With rVV10, we obtain for ReO3-type WO3 (ε_biax = +1.5% in the (110) plane) (remark: doubtful) a m_e* of 0.25 m₀. In the lab, unstrained WO3 (P21/c) shows an electron mass of 0.9 m_e (298 K, approximate value).
With GGA-PBEsol, we obtain for YSc4BN6 (P3m1) (on the lattice of YGa4BN6) a m_e* of 0.53 m₀.
Calculations on ZrMoO5 (I4mm) with GGA-PBEsol (remark: doubtful) yield a m_e* of 0.42 m₀.
Calculations on Li2CO3 (C2/m) with RPBE yield a m_e* of 2.04 m₀.
Calculations on HfSn3S2Se6 (P3m1) with PBE+D3(BJ) yield a m_e* of 0.49 m₀.
Calculations on SnTeO4 (Pnma) with GGA-PBEsol yield a m_e* of 1.08 m₀.
With PBEsol+D3, we obtain for KAg2PS4 (I-42m) (at 2 gigapascals) a m_e* of 0.22 m₀.
Calculations on Mo2SSe3 (P-6m2) (-1.5% biaxial strain in the (0001) plane) with GFN1-xTB (tight binding) (remark: doubtful: it relaxed to a cell whose proportions differ from the given one's by over 8%) yield a m_e* of 1.40 m₀.
With GGA-PBEsol, we obtain for GeTi3O8 (R3m) (ε_biax = +2.4% in the (0001) plane) a m_e* of 1.32 m₀.
With PBE+U+D3(BJ)-ATM, we obtain for ZnSn3O4 (I4mm) (ε_[001] = +1%, uniaxial) a m_e* of 0.36 m₀.
With rev-vdW-DF2, we obtain for ZrO2 (Pca21) (remark: doubtful) a m_e* of 2.05 m₀.
With PBE+D3(BJ), we obtain for ordered W0.25Mo0.75S2 (Imm2) (remark: doubtful) a m_e* of 0.57 m₀.